DFT results

| Compound | Symmetry | System | Functional | Result |
|---|---|---|---|---|
| BaPbTi2O6 | Pmm2 | -1.5% biaxial strain in the (001) plane | PBEsol | maximum first-shell bond length around barium 3.031 angstrom; out-of-plane strain normal to (001) 3.447 % |
| orthorhombic Ba<sub>3</sub>HfTi<sub>2</sub>O<sub>9</sub> | Pmm2 | -1.2% biaxial strain in the (100) plane | PBE | maximum first-shell bond length around barium 3.016 angstrom; out-of-plane strain normal to (100) 0.739 % |
| orthorhombic Ba<sub>4</sub>Mg<sub>2</sub>In<sub>2</sub>Si<sub>3</sub>Ge | Fmm2 | +0.5% uniaxial strain along [001] | PBEsol | maximum first-shell bond length around barium 3.648 angstrom; mean transverse normal strain -0.117 % |
| orthorhombic BaTiO<sub>3</sub> | - | +0.75% biaxial strain in the (010) plane | PBEsol | maximum first-shell bond length around barium 2.946 angstrom; out-of-plane strain normal to (010) -0.323 % |
| orthorhombic Ba<sub>4</sub>Ti<sub>3</sub>O<sub>10</sub> | Cmce | -1.2% uniaxial strain along [010] | PBEsol | maximum first-shell bond length around barium 2.843 angstrom; mean transverse normal strain 0.247 % |
| Ba2LaCu3O7 | Pmmm | +1.5% biaxial strain in the (001) plane | r2SCAN | maximum first-shell bond length around barium 2.946 angstrom; out-of-plane strain normal to (001) -1.172 % |
| orthorhombic BaSrTi<sub>2</sub>O<sub>6</sub> | Imm2 | +3.6% biaxial strain in the (010) plane | PBE | maximum first-shell bond length around barium 3.174 angstrom; out-of-plane strain normal to (010) -2.322 % |
| orthorhombic Ba<sub>2</sub>TiSnO<sub>6</sub> | Pmm2 | +2% biaxial strain in the (001) plane | PBE | maximum first-shell bond length around barium 2.991 angstrom; out-of-plane strain normal to (001) -1.601 % |
| orthorhombic BaZnF<sub>4</sub> | Cmc2<sub>1</sub> | -0.5% uniaxial strain along [100] | r2SCAN | maximum first-shell bond length around barium 3.006 angstrom; mean transverse normal strain 0.236 % |
| orthorhombic BaPbZr<sub>2</sub>O<sub>6</sub> | Pmm2 | +1% uniaxial strain along [010] | PBEsol | maximum first-shell bond length around barium 3.145 angstrom; mean transverse normal strain -0.238 % |
| orthorhombic samarium barium copper oxide | - | - | PBEsol | maximum first-shell bond length around barium 2.965 angstrom |
| Ba2LaNbO6 | C2/m | +2% biaxial strain in the (100) plane | PBE | maximum first-shell bond length around barium 2.890 angstrom; out-of-plane strain normal to (100) -1.300 % |
| BaSrZr2O6 | Imm2 | +2.4% uniaxial strain along [001] | PBE | maximum first-shell bond length around barium 3.357 angstrom; mean transverse normal strain -0.620 % |
| Ba1 Hf2 O6 Sr1 | Cmmm | uniaxial strain ε = +1.5% along [100] | PBEsol | maximum first-shell bond length around barium 3.110 angstrom; mean transverse normal strain -0.258 % |
| orthorhombic Ba<sub>2</sub>YTaF<sub>12</sub> | C222 | -2% uniaxial strain along [010] | PBEsol | maximum first-shell bond length around barium 3.103 angstrom; mean transverse normal strain 0.918 % |
| Ba2OI2 | Cmmm | -1% uniaxial strain along [010] | PBE | maximum first-shell bond length around barium 2.623 angstrom; mean transverse normal strain 0.273 % |
| Ba2ZrTiO6 | Amm2 | -3% biaxial strain in the (001) plane | PBEsol | maximum first-shell bond length around barium 3.198 angstrom; out-of-plane strain normal to (001) 2.287 % |
| Y-123 (YBa<sub>2</sub>Cu<sub>3</sub>O<sub>7</sub>) | - | +2% uniaxial strain along [100] | PBEsol | maximum first-shell bond length around barium 2.978 angstrom; mean transverse normal strain -0.689 % |
| monoclinic Ba<sub>2</sub>Bi<sub>2</sub>O<sub>2</sub>Se<sub>3</sub> | C2/m | +1.5% uniaxial strain along [010] | PBEsol | maximum first-shell bond length around barium 2.624 angstrom; mean transverse normal strain -0.433 % |
| BaPbHf2O6 | Pmm2 | +1.6% uniaxial strain along [001] | PBEsol | maximum first-shell bond length around barium 3.091 angstrom; mean transverse normal strain -0.378 % |
| BaNi2As2 | C2/m | +2% biaxial strain in the (001) plane | PBE | maximum first-shell bond length around barium 4.253 angstrom; out-of-plane strain normal to (001) -1.404 % |
| orthorhombic BaCaTi<sub>2</sub>O<sub>6</sub> | Amm2 | -0.5% biaxial strain in the (001) plane | r2SCAN | maximum first-shell bond length around barium 2.890 angstrom; out-of-plane strain normal to (001) 0.351 % |